Computed values

In4Sb3Te in P3m1 by r2SCAN+rVV10 => modulus of rigidity (G) 19 GPa, elastic modulus (E) 50 GPa
Be4TeO7 in P63mc by r2SCAN => modulus of rigidity (G) 124 GPa, elastic modulus (E) 309 GPa
TiHf2N in Immm by r2SCAN => modulus of rigidity (G) 90 GPa, elastic modulus (E) 229 GPa
AlBaLiTe3 in Cmcm by r2SCAN => modulus of rigidity (G) 13 GPa, elastic modulus (E) 33 GPa
Ge15Se2 in P-3m1 by r2SCAN+rVV10 => modulus of rigidity (G) 45 GPa, elastic modulus (E) 112 GPa
tristrontium tungstate (Sr3WO6) in R-3 by r2SCAN => modulus of rigidity (G) 39 GPa, elastic modulus (E) 103 GPa
Pt2CuO3 in Ama2 by r2SCAN => modulus of rigidity (G) 49 GPa, elastic modulus (E) 135 GPa
Ga2Y4SiSb in Cmcm by r2SCAN => modulus of rigidity (G) 47 GPa, elastic modulus (E) 115 GPa